Calculated properties

diffusion of the pair of substitutional Zn and a vacancy on Si sites along the (011) twin boundary in C54 TiSi2 (with a the shortest axis and c the longest) was studied in DFT-r2SCAN (remark: not checked against measurements), where its segregation energy from the same defect in bulk TiSi2 (negative if bound) equals -0.47 eV.
Within LAK ΔSCF on r2SCAN geometries, a Zn atom (neighbours O at 1.93, 1.94 and 1.95 Å; H at 1.68 Å; nearest metal Ga at 2.82 Å; 1.68 Å from the defect) at an O vacancy with one H 2.1 Å away (charge -1; as H on metal; the missing O was bonded to 1 Ga and 2 Zn; the metals nearest to the vacant site are Ga at 1.4 Å, Zn at 1.7 Å, Zn at 1.7 Å, Zn at 2.9 Å and Ga at 3.2 Å) in amorphous Ga-Zn oxide (Ga:Zn = 1:5) (remark: not checked against measurements; a learned potential made the glass; metals trap two of the electrons, and in HSE06 such forms are almost never as stable as charge +1; without the cell's charged background, about 0.2 eV higher per unit of positive charge) is found to have a core-level Zn 2p binding-energy shift (relative to its element's mean in the defect-free film) of -0.30 eV.
the reaction cyclo[C(CH2)CHCHCHCH]* → cyclo[C(CH)CHCHCHCH]* + H* on Si-terminated HfSi(210) (axes b < c < a) was studied in rev-vdW-DF2 (remark: this method missed its lab check), where its activation barrier from the adsorbed reactant equals 1.11 eV and its energy of the transition state relative to the gas-phase reactant equals -1.38 eV.
Within PBEsol on HSE06 geometries, an Y vacancy next to a N dopant on an O site (VY–NO) in cubic Y2O3 (space group Ia-3) (charge +1, spin 1/2, on the Y site with 6 O at a mean 2.28 Å, about C1 symmetry, nucleus: Y with 6 O at 2.22 to 2.44 Å and 1 N at 2.94 Å, 2.94 Å from the atom with the most spin) is found to have a net spin on the atom (in its Voronoi cell) of 0.012 electrons.